Computed values

CoTi3I2 [P6_3mc] | r²SCAN (remark: only rough, in a semimetal) | ratio of the second-greatest to the greatest of the three principal plasma energies 1
LiGaGe2N4 [I-4] | HSE | volume 10.9 Å³ per atom